[rev-vdW-DF2] sublimation 1/2 Ga2(OtBu)6(s) → GaC12H27O3(g), molecular crystal, space group P-1, 1 formula unit per primitive cell, hypothetical packing copied from the In analogue, an ordered model of a disordered crystal (remark: this method missed its lab check on differences between like compounds; this functional's sublimation energies depend on the pseudopotentials): vibrationless sublimation energy Δ_subE at 0 K = 159.6 kJ mol⁻¹, sublimation enthalpy ΔH_sub at 298 K = 154.9 kJ mol⁻¹
[r²SCAN-D4//rev-vdW-DF2] solid Ga(C5H6ClO2)3 (C5H6ClO2 has SMILES CC(=O)C(Cl)=C(C)[O-]), hypothetical molecular crystal, C2/c, primitive cell containing 2 f.u., structure prototype: the Al analog (remark: the same calculation in rev-vdW-DF2 missed its lab check on differences between like compounds): vibrationless sublimation energy Δ_subE at 0 K = 138.6 kJ mol⁻¹, Δ_subH at 298 K (approximated by static Δ_subE − 2RT) = 133.6 kJ mol⁻¹, D4 term of the sublimation energy excluding zero-point and thermal effects = 90.3 kJ mol⁻¹
[r²SCAN-D4//rev-vdW-DF2] solid Yb(bipy)(S2CNEt2)3, molecular crystal, sp. gr. P21/c, Z(primitive) = 4 (remark: the same calculation in rev-vdW-DF2 missed its lab check on differences between like compounds): vibrationless sublimation energy Δ_subE at 0 K = 242.8 kJ mol⁻¹, Δ_subH at 298 K (approximated by static Δ_subE − 2RT) = 237.8 kJ mol⁻¹, D4 term of the sublimation energy excluding zero-point and thermal effects = 141.4 kJ mol⁻¹
[PBE0-D4//rev-vdW-DF2] the sublimation 1/2 Al2(C8H15N2)2(Et)4(s) → AlC12H25N2(g) (C8H15N2 has SMILES CCC(C)N=C1CCC[N-]1), molecular crystal, space group P21/c, 2 formula units per primitive cell (remark: the same calculation in rev-vdW-DF2 missed its lab check on differences between like compounds): vibrationless sublimation energy Δ_subE at 0 K = 125.9 kJ mol⁻¹, Δ_subH at 298 K (approximated by static Δ_subE − 2RT) = 121.0 kJ mol⁻¹
[rev-vdW-DF2] solid Sn(C9H18NO)(hmds) (C9H18NO has SMILES CC(C)(C)N=C([O-])C(C)(C)C), molecular crystal, space group P21/c, 4 formula units per primitive cell (remark: this method missed its lab check on differences between like compounds; this functional's sublimation energies depend on the pseudopotentials): vibrationless sublimation energy Δ_subE at 0 K = 122.1 kJ mol⁻¹, Δ_subH at 298 K (approximated by static Δ_subE − 2RT) = 117.2 kJ mol⁻¹, static sublimation energy without molecular relaxation = 129.7 kJ mol⁻¹, energy of the gas-phase optimised molecule relative to the isolated molecule in its crystal conformation = -7.5 kJ mol⁻¹
[r²SCAN+rVV10//rev-vdW-DF2] solid Fe(tmeda)(hfac)2, molecular crystal, space group C2/c, 2 formula units per primitive cell (remark: the same calculation in rev-vdW-DF2 missed its lab check on differences between like compounds): vibrationless sublimation energy Δ_subE at 0 K = 146.6 kJ mol⁻¹, Δ_subH at 298 K (approximated by static Δ_subE − 2RT) = 141.6 kJ mol⁻¹
[r²SCAN-D4//rev-vdW-DF2] sublimation Os2(C5HF6N2)2(CO)6(s) → Os2(C5HF6N2)2(CO)6(g) (C5HF6N2 has SMILES FC(F)(F)c1cc(C(F)(F)F)[n-]n1), molecular crystal, sp. gr. P-421m, Z(primitive) = 2 (remark: the same calculation in rev-vdW-DF2 missed its lab check on differences between like compounds): vibrationless sublimation energy Δ_subE at 0 K = 125.4 kJ mol⁻¹, sublimation enthalpy ΔH_sub at 298 K = 120.6 kJ mol⁻¹, D4 term of the sublimation energy excluding zero-point and thermal effects = 84.6 kJ mol⁻¹
[rev-vdW-DF2] solid Ru(cod)(C6H4F2) (C6H4F2 has SMILES Fc1ccc(F)cc1), molecular crystal, P212121, Z = 4 (primitive cell) (remark: this method missed its lab check on differences between like compounds; this functional's sublimation energies depend on the pseudopotentials): vibrationless sublimation energy Δ_subE at 0 K = 105.0 kJ mol⁻¹, Δ_subH at 298 K (approximated by static Δ_subE − 2RT) = 100.0 kJ mol⁻¹, static sublimation energy without molecular relaxation = 106.3 kJ mol⁻¹, energy of the gas-phase optimised molecule relative to the isolated molecule in its crystal conformation = -1.3 kJ mol⁻¹
[PBE0-D4//rev-vdW-DF2] solid Al(hfac)3, hypothetical molecular crystal, P21/c, primitive cell containing 4 f.u., structure prototype: the Cr analog (remark: the same calculation in rev-vdW-DF2 missed its lab check on differences between like compounds): vibrationless sublimation energy Δ_subE at 0 K = 102.3 kJ mol⁻¹, sublimation enthalpy ΔH_sub at 298 K = 96.4 kJ mol⁻¹, D4 term of the sublimation energy excluding zero-point and thermal effects = 126.1 kJ mol⁻¹
[r²SCAN-D4//rev-vdW-DF2] solid Hf(C5H5)2(OMe)Cl, molecular crystal, space group Pbca, 8 formula units per primitive cell, hypothetical packing copied from the Ti analogue (remark: the same calculation in rev-vdW-DF2 missed its lab check on differences between like compounds): vibrationless sublimation energy Δ_subE at 0 K = 98.3 kJ mol⁻¹, Δ_subH at 298 K (approximated by static Δ_subE − 2RT) = 93.4 kJ mol⁻¹, D4 term of the sublimation energy excluding zero-point and thermal effects = 53.3 kJ mol⁻¹
[rev-vdW-DF2] solid Ru(C4H6)(CO)3 (C4H6 has SMILES C=CC=C), molecular crystal, space group Pnma, 4 formula units per primitive cell, hypothetical packing copied from the Fe analogue (remark: this method missed its lab check on differences between like compounds; this functional's sublimation energies depend on the pseudopotentials): vibrationless sublimation energy Δ_subE at 0 K = 72.7 kJ mol⁻¹, sublimation enthalpy ΔH_sub at 298 K = 67.4 kJ mol⁻¹, static sublimation energy without molecular relaxation = 73.7 kJ mol⁻¹, energy of the gas-phase optimised molecule relative to the isolated molecule in its crystal conformation = -1.0 kJ mol⁻¹
[r²SCAN-D4//rev-vdW-DF2] solid Nb(C5Me5)(C7H7) (C7H7 has SMILES C1=CC=C[CH-]C=C1), molecular crystal, space group Pnma, 4 formula units per primitive cell, hypothetical packing copied from the Ta analogue, an ordered model of a disordered crystal (remark: the same calculation in rev-vdW-DF2 missed its lab check on differences between like compounds): vibrationless sublimation energy Δ_subE at 0 K = 99.8 kJ mol⁻¹, Δ_subH at 298 K (approximated by static Δ_subE − 2RT) = 94.8 kJ mol⁻¹, D4 term of the sublimation energy excluding zero-point and thermal effects = 64.7 kJ mol⁻¹
[PBE0-D4//rev-vdW-DF2] solid C5H10Ge (SMILES C#[C][Ge]([CH3])([CH3])[CH3]), molecular crystal, space group P21, 6 formula units per primitive cell, hypothetical packing copied from the Si analogue (remark: the same calculation in rev-vdW-DF2 missed its lab check on differences between like compounds): vibrationless sublimation energy Δ_subE at 0 K = 54.5 kJ mol⁻¹, Δ_subH at 298 K (approximated by static Δ_subE − 2RT) = 49.5 kJ mol⁻¹, D4 term of the sublimation energy excluding zero-point and thermal effects = 53.8 kJ mol⁻¹
[rev-vdW-DF2] solid Al(C4H10NO)(tBu)2 (C4H10NO has SMILES CNCCC[O-]), molecular crystal, space group Pbcn, 8 formula units per primitive cell, hypothetical packing copied from the Ga analogue (remark: this method missed its lab check on differences between like compounds; this functional's sublimation energies depend on the pseudopotentials): vibrationless sublimation energy Δ_subE at 0 K = 117.3 kJ mol⁻¹, Δ_subH at 298 K (approximated by static Δ_subE − 2RT) = 112.3 kJ mol⁻¹, static sublimation energy without molecular relaxation = 129.5 kJ mol⁻¹, energy of the gas-phase optimised molecule relative to the isolated molecule in its crystal conformation = -12.2 kJ mol⁻¹
[r²SCAN-D4//rev-vdW-DF2] solid Ga(C8H14NO)(NMe2)2 (C8H14NO has SMILES CC([O-])=CC(C)=NC(C)C), molecular crystal, sp. gr. P21/c, Z(primitive) = 4 (remark: the same calculation in rev-vdW-DF2 missed its lab check on differences between like compounds): vibrationless sublimation energy Δ_subE at 0 K = 114.3 kJ mol⁻¹, Δ_subH at 298 K (approximated by static Δ_subE − 2RT) = 109.4 kJ mol⁻¹, D4 term of the sublimation energy excluding zero-point and thermal effects = 69.3 kJ mol⁻¹
[r²SCAN-D4//rev-vdW-DF2] solid C2H8OSi (SMILES COC[SiH3]), molecular crystal, space group Pna21, 8 formula units per primitive cell (remark: the same calculation in rev-vdW-DF2 missed its lab check on differences between like compounds): vibrationless sublimation energy Δ_subE at 0 K = 45.0 kJ mol⁻¹, Δ_subH at 298 K (approximated by static Δ_subE − 2RT) = 40.0 kJ mol⁻¹, D4 term of the sublimation energy excluding zero-point and thermal effects = 23.8 kJ mol⁻¹
[r²SCAN-D4//rev-vdW-DF2] solid Fe(tBu-amd)2, molecular crystal, space group Aea2, 2 formula units per primitive cell (remark: the same calculation in rev-vdW-DF2 missed its lab check on differences between like compounds): vibrationless sublimation energy Δ_subE at 0 K = 120.3 kJ mol⁻¹, sublimation enthalpy ΔH_sub at 298 K = 114.7 kJ mol⁻¹, D4 term of the sublimation energy excluding zero-point and thermal effects = 86.0 kJ mol⁻¹
[r²SCAN-D4//rev-vdW-DF2] solid Al(C10H18N3)H2 (C10H18N3 has SMILES CN(C)Cc1ccc(CN(C)C)[n-]1), molecular crystal, sp. gr. P21/c, Z(primitive) = 4 (remark: the same calculation in rev-vdW-DF2 missed its lab check on differences between like compounds): vibrationless sublimation energy Δ_subE at 0 K = 94.5 kJ mol⁻¹, Δ_subH at 298 K (approximated by static Δ_subE − 2RT) = 89.5 kJ mol⁻¹, D4 term of the sublimation energy excluding zero-point and thermal effects = 56.0 kJ mol⁻¹
[rev-vdW-DF2] sublimation 1/2 Al2(C6H9F3NO)2(Me)4(s) → AlC8F3H15NO(g) (C6H9F3NO has SMILES CC(C)(C)N=C([O-])C(F)(F)F), molecular crystal, P21/c, Z = 2 (primitive cell), ordered model of the disordered structure (remark: this method missed its lab check on differences between like compounds; this functional's sublimation energies depend on the pseudopotentials): vibrationless sublimation energy Δ_subE at 0 K = 96.1 kJ mol⁻¹, Δ_subH at 298 K (approximated by static Δ_subE − 2RT) = 91.1 kJ mol⁻¹
[r²SCAN+rVV10//rev-vdW-DF2] sublimation 1/2 Ti2(OiPr)6Cl2(s) → TiC9ClH21O3(g), molecular crystal, P43212, Z = 4 (primitive cell) (remark: the same calculation in rev-vdW-DF2 missed its lab check on differences between like compounds): vibrationless sublimation energy Δ_subE at 0 K = 124.4 kJ mol⁻¹, sublimation enthalpy ΔH_sub at 298 K = 119.9 kJ mol⁻¹
[rev-vdW-DF2] solid Nb(C5H4tBu)2Cl2, molecular crystal, P212121, Z = 4 (primitive cell) (remark: this method missed its lab check on differences between like compounds; this functional's sublimation energies depend on the pseudopotentials): vibrationless sublimation energy Δ_subE at 0 K = 158.1 kJ mol⁻¹, Δ_subH at 298 K (approximated by static Δ_subE − 2RT) = 153.2 kJ mol⁻¹, static sublimation energy without molecular relaxation = 163.4 kJ mol⁻¹, energy of the gas-phase optimised molecule relative to the isolated molecule in its crystal conformation = -5.3 kJ mol⁻¹
[rev-vdW-DF2] solid Ru(C12H13)(C5H5) (C12H13 has SMILES C1=CC(CCc2ccc[cH-]2)=CC1), molecular crystal, space group P21/c, 4 formula units per primitive cell, hypothetical packing copied from the Fe analogue, an ordered model of a disordered crystal (remark: this method missed its lab check on differences between like compounds; this functional's sublimation energies depend on the pseudopotentials): vibrationless sublimation energy Δ_subE at 0 K = 130.3 kJ mol⁻¹, Δ_subH at 298 K (approximated by static Δ_subE − 2RT) = 125.4 kJ mol⁻¹, static sublimation energy without molecular relaxation = 133.6 kJ mol⁻¹, energy of the gas-phase optimised molecule relative to the isolated molecule in its crystal conformation = -3.3 kJ mol⁻¹
[r²SCAN+rVV10//rev-vdW-DF2] solid Ga(C10H18NO2)2Cl (C10H18NO2 has SMILES CCOCCCN=C(C)C=C(C)[O-]), molecular crystal, space group P21/c, 4 formula units per primitive cell (remark: the same calculation in rev-vdW-DF2 missed its lab check on differences between like compounds): vibrationless sublimation energy Δ_subE at 0 K = 188.4 kJ mol⁻¹, Δ_subH at 298 K (approximated by static Δ_subE − 2RT) = 183.5 kJ mol⁻¹
[rev-vdW-DF2] solid Zr(C5Me5)(C7H15N2)(Me)2 (C7H15N2 has SMILES CCN=C[N-]C(C)(C)C), molecular crystal, P21/c, Z = 4 (primitive cell), ordered model of the disordered structure (remark: this method missed its lab check on differences between like compounds; this functional's sublimation energies depend on the pseudopotentials): vibrationless sublimation energy Δ_subE at 0 K = 132.2 kJ mol⁻¹, Δ_subH at 298 K (approximated by static Δ_subE − 2RT) = 127.3 kJ mol⁻¹, static sublimation energy without molecular relaxation = 137.9 kJ mol⁻¹, energy of the gas-phase optimised molecule relative to the isolated molecule in its crystal conformation = -5.6 kJ mol⁻¹